{"formula": "gaseous Rh(C2H4)(CO)⁻", "case": "singlet, anion of: carbonyl(ethylene)rhodium", "xc": "ωB97X-D3(BJ)", "shortest central atom–ligand distance d(Rh–C) [Å]": 1.816, "longest Rh–C distance from the central atom to a ligand [Å]": 2.137, "C-Rh-C2H4 angle [degrees]": 132}
{"formula": "HfO2:Si (polar orthorhombic, Pca2_1) with Si on 3.12% of cation sites and 3.12% of O sites vacant, the vacancies uncompensated", "case": "stress-free, Hf31SiO62 SQS supercell, one configuration", "xc": "r²SCAN", "remark": "not checked against measurements", "calculated energy gap (counting any defect levels) [eV]": 1.50}
{"formula": "Si (Fd-3m) doped with 0.463 at.% substitutional Bi (2.3×10²⁰ cm⁻³)", "case": "neutral dopants in a periodic supercell, undoped r2SCAN lattice parameters, without SOC", "xc": "LAK on r²SCAN geometries", "remark": "not checked against measurements", "rigid-band Fermi level above the CBM of the pristine host at the same electron density [eV]": 0.115, "rigid-band density of states at the Fermi level of the undoped host at the same electron concentration [per eV per cm³]": 3.2e+21}
{"formula": "a-In–Ga–Zn–O with cation ratio In:Ga:Zn = 1:1:4", "case": "O atom (bonded to 1 In and 4 Zn; to 1 In and 3 Zn without the defect; 3.88 Å from the defect) at interstitial H (charge -1; as a hydroxyl; nearest metals Zn at 2.2 Å, Zn at 2.3 Å, In at 2.5 Å, Zn at 2.7 Å and Zn at 2.9 Å)", "xc": "LAK on r²SCAN geometries", "remark": "such values missed their lab check; a learned potential made the glass; metals trap two of the electrons, and in HSE06 such forms are almost never as stable as charge +1; includes a lasting rearrangement of the glass", "nuclear quadrupole coupling constant C_Q of ¹⁷O [MHz]": 2.18}
{"formula": "Mo", "sg": "Im-3m", "case": "Ti(Mo) defect", "xc": "r²SCAN + defect scattering theory", "dρ_0/dc (c → 0) [μΩ cm per at.%]": 0.723}
{"formula": "a Ge dangling bond (backed by three O) near the interface of GeO2 on Ge(001)", "case": "3.7 Å into the amorphous GeO2 from interface 2, total charge 0, reaction: Ge• + NH3 → Ge-NH2 + H", "xc": "r²SCAN+rVV10", "remark": "one path at one site in one model; the bonds that change differ from those named; an end point may not be fully relaxed; the end is hardly a minimum; the products have a lower arrangement; not checked against measurements", "ΔEFS vs. DB⁰ + NH3(g) [eV]": 0.91}
{"formula": "LuNi2B2C", "sg": "I4/mmm", "case": "r2SCAN lattice parameters and atomic positions", "xc": "r²SCAN + Boltzmann transport with a constant mean free path", "remark": "this method missed its lab check", "normal Hall coefficient at 295 K (low field along a, negative for n-type conduction) [×10⁻¹⁰ m³/C]": -2.52, "normal Hall coefficient at 295 K in a weak magnetic field parallel to c (negative for n-type conduction) [×10⁻¹⁰ m³/C]": -2.34, "orientation-averaged normal Hall coefficient at 295 K (low field, negative for n-type conduction) [×10⁻¹⁰ m³/C]": -2.46}
{"formula": "hydrogen at the Σ9 (114)[1-10] symmetric tilt grain boundary in fcc rhodium", "case": "solute coverage of one atom per 1.23 nm²", "xc": "r²SCAN", "remark": "only its sign was checked against measurements; the host has moments that may be an artifact; the fracture surfaces are metastable", "Rice-Wang change in cleavage work per impurity atom (negative when embrittling), impurity at its minimum-energy site on either cleaved surface [eV]": -0.73, "change in the Griffith work of interfacial separation due to the solute (most stable site on either fracture surface) [J m⁻²]": -0.10}
{"formula": "dissociative attachment process e + CHFBrI → I⁻ + CHFBr in the gas phase", "xc": "r²SCAN-D4//ωB97X-D3(BJ)", "remark": "not checked against measurements", "Eth (thermochemical, 0 K) [eV]": -1.04}
{"formula": "amorphous SiO2 with 4.1 OH per nm²", "case": "reaction O-[C3H9Si]* + Ru(EtCp)(dmpd) → O-Ru(EtCp)* + [C3H9Si]dmpd (Ru(EtCp)(dmpd) = (2,4-dimethylpentadienyl)(ethylcyclopentadienyl)ruthenium) at a full inhibitor layer of (dimethylamino)trimethylsilane (bound by SiMe3(NMe2) + H* → SiC3H9* + C2H7N; 2.8 per nm²), less one molecule per cell,, 1.45 nm² cell", "xc": "HSE06-D3(BJ)//r²SCAN+rVV10", "remark": "not checked against measurements; one patch of a glass that a learned potential made; the slab has a lower form", "ΔE_rxn (separated reactants → adsorbed products) [eV]": 2.05}
{"formula": "atomic Cl adlayer on Si/Ti-terminated Ti5Si3(0001)", "case": "lateral cell area: 1.44 nm²", "xc": "rev-vdW-DF2", "φ (coverage 8.3 nm⁻²) [eV]": 6.00, "layer-averaged Bader charge of the adsorbates at a surface density of 8.3 nm⁻² [e]": -0.57}
{"formula": "gas-phase reaction MoOCl4 + Si(OH)(OSiH3)3 → MoO(OH)Cl3 + SiCl(OSiH3)3", "case": "second reactant: a molecular model of a lone silanol; surface modeled: silica", "xc": "CCSD(T)//ωB97X-D3(BJ)", "remark": "not checked against measurements", "enthalpy change from reactants to products at 298 K [kJ/mol]": 20.2}
{"formula": "bare platinum(111)", "case": "full inhibitor layer of pyridine (bound by pyridine → C5H4N* + ½ H2), surface cell area 1.67 nm², 4.2 molecules nm⁻²", "xc": "rev-vdW-DF2//r²SCAN+rVV10", "remark": "r2SCAN+rVV10 missed its lab check on layers' densities and losses", "average reaction energy per molecule [eV]": -1.06, "re-adsorption reaction energy of the least strongly bound molecule [eV]": -0.74}
{"formula": "conversion of Al(CH3CH(CH2)CH3)3* and RhCl(CO)2* into Al(CH3CH(CH2)CH3)3Cl* and Rh(CO)2* on aluminum/rhodium-terminated RhAl(110)", "xc": "RPBE//rev-vdW-DF2", "remark": "only an estimate, as no saddle converged", "ΔE‡ from the separately adsorbed reactants [eV]": 1.24}
{"formula": "hexagonal La2O3", "sg": "P-3m1", "case": "(H(i) + Si(La)) complex, lowest formation energy configuration for each q", "xc": "r²SCAN", "remark": "not checked against measurements", "relaxation volume ΔV_rel of the -2 charge state, Fermi energy at the valence band edge [Å³]": 6.5, "Ω_rel for q = -2 with EF at the conduction-band minimum [Å³]": 5.9, "∂E^f/∂ε_biax, (001) plane, tensile ε > 0, q = -2, EF = VBM [meV/%]": -123, "minimum ∂E_form/∂ε over orientations, uniaxial tension along [100] with lateral relaxation, charge state -2, Fermi level at Ev [meV/%]": -44, "strain coefficient of the formation energy (tension positive) for uniaxial loading along [100] with free lateral relaxation, most positive over orientations, charge -2, Fermi level at EV [meV/%]": -10}
{"formula": "AbBcA BaCcB-stacked bilayer Ga2S3 (α-In2Se3 structure) with the tetrahedral sides facing outward", "case": "stacking listed bottom to top, anions in uppercase", "xc": "rev-vdW-DF2 with spin-orbit coupling", "remark": "not checked against measurements", "E_VBM − E_vac(top) at 0.31 of the way from Γ to M [eV]": -5.500, "VBM weight on layer 1 from the bottom [%]": 70, "VBM weight on layer 2 from the bottom [%]": 30, "zone-center conduction-band minimum (CBM) measured from the upper-surface vacuum level [eV]": -3.969, "layer 1 contribution to the CBM (layers counted from the bottom) [%]": 44, "layer 2 contribution to the CBM (layers counted from the bottom) [%]": 56}
{"formula": "α-Al2O3", "case": "H(i) defect, charge +1, C1 symmetry, local vibrational mode: the 3rd highest of 3, a bend or wag of H across its bond to O", "xc": "RPBE at r²SCAN's lattice", "harmonic wavenumber ν̃ [cm-1]": 954}
{"formula": "β-Si3N4(0001) with 6.0 OH and 6.0 NH per nm²", "case": "reaction O-[C4H12NSi]* + Hf(NMe2)4 → O-Hf(NMe2)3* + [C4H12NSi]NMe2 (Hf(NMe2)4 = tetrakis(dimethylamido)hafnium) at a full inhibitor layer of bis(dimethylamino)dimethylsilane (bound by SiMe2(NMe2)2 + H* → SiC4H12N* + C2H7N; 2.0 per nm²), 1.50 nm² cell, gas at 10 Pa", "xc": "transition-state theory on ωB97M-V//r²SCAN+rVV10", "remark": "not checked against measurements; from a constrained structure, not a true saddle; the slab has a lower form; with estimated vibrations", "common logarithm of the forward reaction rate coefficient (per second, from the adsorbed state) at 250 °C": -17.4}
{"formula": "N-for-O substitution in amorphous In-Ga oxide with 2 In to every 1 Ga", "case": "at an O site with original Ga–O bonds of 1.87 and 1.89 Å and In–O bonds of 2.41 and 2.47 Å, EF at the CBM, referenced to ½N2 and ½O2", "xc": "HSE06 (relaxed in HSE06)", "remark": "a learned potential made the glass; not checked against measurements, and a related check on crystals missed; one site in one model", "ΔEf (charge +1) [eV]": 5.79}
{"formula": "a-In–Ga–Zn–O with cation ratio In:Ga:Zn = 2:3:1", "case": "In atom (bonded to 5 O; 3.29 Å from the defect) at an O vacancy (charge +2; the missing O was bonded to 1 In, 1 Ga and 1 Zn; nearest metals In at 2.8 Å, Zn at 2.9 Å, Ga at 3.1 Å, In at 3.3 Å and Ga at 3.5 Å)", "xc": "HSE06 on r²SCAN geometries", "remark": "such values missed their lab check, which had only other elements; a learned potential made the glass; includes a lasting rearrangement of the glass; the sign means little, as η is near 1", "¹¹⁵In NMR quadrupolar coupling parameter C_Q [MHz]": -171}
{"formula": "HCHO/Ru(10-11)", "xc": "rev-vdW-DF2", "remark": "this method missed its lab check", "ΔE_ads (negative for stable adsorption) [eV]": -1.95, "formation energy (gas-phase references: CH4, H2O, H2) [eV]": 0.39}
{"formula": "free-standing (101) slab of tetragonal (P42/nmc) Hf0.5Zr0.5O2 with 5 cation layers", "case": "Miller indices referred to a 3.6 × 3.6 × 5.2 Å cell, alternating Hf and Zr planes, 1 HCl adsorbed per 45 Å² cell on each surface", "xc": "r²SCAN+rVV10", "remark": "not checked against measurements", "average bond distance of surface chlorine coordinated by 1 cation [Å]": 2.44, "mean net atomic charge from Bader analysis for surface chlorine bound to 1 cation [e]": -0.67, "⟨M–O⟩ bond length of 3-coordinated surface O atoms [Å]": 2.15, "average Bader charge of 3-fold coordinated surface O [e]": -1.32, "⟨M–O⟩ bond length of 4-coordinated surface O atoms [Å]": 2.21, "average Bader charge of 4-fold coordinated surface O [e]": -1.33}
{"formula": "AlH2(N(CH3)2) adsorbed on Al/Co-terminated CoAl(110)", "xc": "detailed balance with unit sticking on r²SCAN+rVV10//rev-vdW-DF2", "remark": "the same calculation in rev-vdW-DF2 missed its lab check on binding energies; the slab's lower magnetic state isn't used", "log10 of the rate constant for desorption in s⁻¹ at 200 °C": -26.7, "log10 of the rate constant for desorption in s⁻¹ at 300 °C": -19.3, "log10 of the rate constant for desorption in s⁻¹ at 400 °C": -14.1}
{"formula": "surface reaction Al(C2H5)3F_ads → Al(C2H5)2F_ads + C2H5_ads on Al3Ti(110), Al termination", "xc": "RPBE//rev-vdW-DF2", "forward activation barrier from the adsorbed reactant [eV]": 0.64}
{"formula": "InP (F-43m) with 6.25% of the P atoms replaced by Si (1.2×10²¹ cm⁻³)", "case": "periodically arranged neutral dopants, cell fixed to the undoped r2SCAN+rVV10 one", "xc": "r²SCAN", "remark": "not checked against measurements", "mean stress-free linear lattice strain [%]": 0.148, "linear lattice strain per unit dopant concentration [Å³]": 1.20, "calculated bandgap shift caused solely by the dopants' lattice strain [eV]": -0.026}
{"formula": "polar o-ZrO2 co-doped on the cation sublattice with La (6.25%) and Nb (6.25%)", "case": "fully relaxed at zero stress, one Zr28La2Nb2O64 special quasirandom structure, uniform switching path that exchanges the polar and spacer layers", "xc": "r²SCAN+rVV10", "cell volume per cation at the saddle point [Å³]": 34.65, "calculated energy gap (at the transition state) [eV]": 3.60}
{"formula": "interstitial-type O defect near the boundary of non-crystalline SiO2 on non-crystalline InGaZnO4", "case": "on the a-InGaZnO4 side, 1.1 Å from interface 2, bonds: 3 In at charge +2, 1 Ga and 2 Zn at charge -2", "xc": "HSE06", "remark": "one site in one model", "total spin magnetization in charge state -2 [Bohr magnetons]": 0.00, "shortest bond length of the O atom, to Ga, charge state -2 [Å]": 1.778, "net atomic charge on the O atom from IAO population analysis, charge state -2 [e]": -1.18}
{"formula": "zinc-blende Si0.5Ge0.5", "case": "H(i) defect, an ordered alloy, charge -1, atom: Ge with 4 Si at 2.42 to 2.63 Å, 4.2 Å from the defect", "xc": "r²SCAN", "ground-state q_Bader(Ge) [e]": -0.26, "Bader charge difference Δq of Ge (defective minus pristine crystal) [e]": 0.09}
{"formula": "the gas-phase dissociative ionization e⁻ + ZrFCl3 → ZrFCl2⁺ + Cl + 2 e⁻", "xc": "r²SCAN-D4//ωB97X-D3(BJ)", "remark": "not checked against measurements", "Eth (thermochemical, 0 K) [eV]": 12.81}
{"formula": "dissociation of adsorbed CNH2 into adsorbed CNH and H on Si/Ti-terminated C54 TiSi2(131) (a < b < c setting)", "xc": "rev-vdW-DF2", "N–H distance in the transition state, breaking bond [Å]": 1.40, "abs(ν_imag) at the TS, rigid slab [cm-1]": 1262, "Q_ads^TS (Bader, net) [e]": -1.43, "ZPVE correction to the forward barrier height [eV]": -0.21}
{"formula": "H-covered CoSi2(111) surface with Si termination (atomic H adlayer)", "case": "lateral cell area: 1.12 nm²", "xc": "rev-vdW-DF2", "φ (coverage 0.9 nm⁻²) [eV]": 5.08, "layer-averaged Bader charge of the adsorbates at a surface density of 0.9 nm⁻² [e]": -0.40, "φ (coverage 2.7 nm⁻²) [eV]": 4.91, "layer-averaged Bader charge of the adsorbates at a surface density of 2.7 nm⁻² [e]": -0.43, "φ (coverage 5.4 nm⁻²) [eV]": 4.60, "layer-averaged Bader charge of the adsorbates at a surface density of 5.4 nm⁻² [e]": -0.43}
{"formula": "Cr single atom + V_Se(top) in free-standing 1H-WSe2 monolayer", "case": "at the top of the penetration barrier", "xc": "r²SCAN+rVV10", "ΔE_def(sheet) [eV]": 4.71}